First-principles data

| Compound | Symmetry | System | Functional | Remark | Result |
|---|---|---|---|---|---|
| hexagonal Re | P63/mmc | isolated [2-1-10] nanowire with a diameter of 0.45 nm, made, 3 atoms per repeat, 300 K, current along the wire | r²SCAN | not checked against measurements; magnetic here, unlike the bulk, perhaps spuriously; functionals differ widely on its moments; another spin state competes | ballistic conductance (Fermi level shifted by -0.2 eV) 3.23 G₀; ballistic conductance (Fermi level shifted by -0.1 eV) 3.01 G₀; ballistic conductance (Fermi level shifted by +0.1 eV) 3.12 G₀; ballistic conductance (Fermi level shifted by +0.2 eV) 3.28 G₀ |
| tetragonal TiAl | P4/mmm | isolated [001] nanowire with a diameter of 1.27 nm, made, indices of the four-atom cell, 32 atoms per repeat, as Al16Ti16, 300 K, current along the wire | RPBE on rescaled r2SCAN geometries | not checked against measurements | ballistic conductance (Fermi level shifted by -0.2 eV) 7.52 G₀; ballistic conductance (Fermi level shifted by -0.1 eV) 8.40 G₀; ballistic conductance (Fermi level shifted by +0.1 eV) 6.89 G₀; ballistic conductance (Fermi level shifted by +0.2 eV) 7.40 G₀ |
| cubic ScAl | Pm-3m | isolated [110] nanowire with a diameter of 1.36 nm, made, 36 atoms per repeat, as Al18Sc18, 300 K, current along the wire | PBEsol on rescaled r2SCAN geometries | not checked against measurements; functionals differ widely on its moments | ballistic conductance (Fermi level shifted by -0.2 eV) 3.37 G₀; ballistic conductance (Fermi level shifted by -0.1 eV) 3.65 G₀; ballistic conductance (Fermi level shifted by +0.1 eV) 5.04 G₀; ballistic conductance (Fermi level shifted by +0.2 eV) 3.91 G₀ |
| trigonal Cu2Al3 | P-3m1 | isolated [0001] nanowire with a diameter of 1.09 nm, made, 32 atoms per repeat, as Al19Cu13, 300 K, current along the wire | PBEsol on rescaled r2SCAN geometries | not checked against measurements | ballistic conductance 5.80 G₀; ballistic conductance per cross-sectional area 0.483 ×10¹⁵ S/m²; ratio to the bulk's ballistic conductance per area 0.844; ratio to the bulk's conductivity (at the same constant relaxation time) 0.559 |